First-principles data

Crystal; Space group; System; Theory; Remark; Result; observed
SrSi2B2O8; Pnma, no. 62; -; HSE06 hybrid DFT; -; lattice thermal conductivity along the most conductive direction at 300 K from the Boltzmann transport equation with HSE06 6.01 W/(m K); -
HgCd4Te5 (210) surface; I-4, no. 82; -; r2SCAN meta-GGA; -; E_vac − E_VBM 5.4 eV; -
Ag2CdSiTe3S; Cm, no. 8; -; HSE06 hybrid DFT; -; calculated Eg^dir 1.20 eV; -
BiInTe; P-3m1, no. 164; temperature: 300; Boltzmann equation in the hybrid HSE06+D3; relaxed again to a c axis 6% shorter than its try's; "mean frequency-normalised phonon linewidth at 300 K from HSE06 Boltzmann transport 1.18 %; off-diagonal fraction κOD/κL at 300 K from phonon Boltzmann transport at the HSE06 level 1.40 %"; -
LaRhPdGe2; P4/nmm, no. 129; -; anisotropic Eliashberg theory in PBEsol; -; superconducting critical temperature Tc (anisotropic Migdal–Eliashberg) 3.3 K; -
Li2WS4; I-42m, no. 121; -; PBEsol, with the gap widened to HSE06's; -; "high-frequency dielectric constant with the band gap corrected to the HSE06 value 4.0; total (electronic + ionic) dielectric constant with the gap shifted to that of HSE06 5.2"; -
SrRhBi; P21/c, no. 14; -; r²SCAN+rVV10, with independent particles; -; "k_film(365 nm) 2.01; film refractive index at 365 nm 2.14"; -
monoclinic titanium monoxide (010) surface; -; -; r2SCAN meta-GGA; -; workfunction 2.7 eV; TiO (phase not stated): work function 4.7 eV (photoemission spectroscopy)
bismuth selenite (Bi2(SeO3)3); P21/c, no. 14; -; r²SCAN+rVV10; -; formation energy -1.1 eV/atom; Bi2(SeO3)3 (phase not stated): formation enthalpy -1404.6 kJ/mol (polycrystal, 298.15 K, solution calorimetry)
Pd4GeSb; Pnma; (001) surface; r2SCAN meta-GGA; -; surface energy 1.0 J m⁻²; -
Cu11V6O26; P-1; (1-10) surface; r²SCAN+U; -; surface energy 0.6 J m⁻²; -
Fe13Zn3; Amm2, no. 38; -; r2SCAN meta-GGA; -; "mass density 7.95 g/cm3; energy above the convex hull of competing phases 26 meV per atom; cohesive energy Ec 4.04 eV/atom; DOS at EF 0.60 per eV per atom"; -